Task: estimate the r2SCAN result for Ag2GeS3 [Cmc21, no. 36].
Answer: electronic permittivity by r2SCAN 7.23

Q: What does r2SCAN give for Rb(AsF3)(BF4) [R3]?
A: The electronic permittivity by r2SCAN is 1.92.

Q: What does r2SCAN give for TlIn(BO3)2 [R-3, no. 148]?
A: The electronic permittivity by r2SCAN is 3.91.

Q: What does r2SCAN give for Ge2TeSe [Cm]?
A: The electronic permittivity by r2SCAN is 30.98.

Task: estimate the r2SCAN result for 3R-AgScO2.
Answer: electronic permittivity by r2SCAN 5.40

Q: What does r2SCAN give for Li2Pb2Te3 [R-3m, no. 166]?
A: The electronic permittivity by r2SCAN is 11.53.

Task: estimate the r2SCAN result for PbFCl-type BaHCl.
Answer: electronic permittivity by r2SCAN 3.47

Task: estimate the r2SCAN result for InSnSbO6 [P312, no. 149].
Answer: electronic permittivity by r2SCAN 4.05

Task: estimate the r2SCAN result for PbFCl-type BaIF.
Answer: electronic permittivity by r2SCAN 3.47

Task: estimate the r2SCAN result for KAlS2 [Pna21, no. 33].
Answer: electronic permittivity by r2SCAN 3.66

Q: What does r2SCAN give for SrLa2O4 [Pnma]?
A: The electronic permittivity by r2SCAN is 4.18.

Q: What does r2SCAN give for Hg2GeSe2S2 [P21]?
A: The electronic permittivity by r2SCAN is 8.08.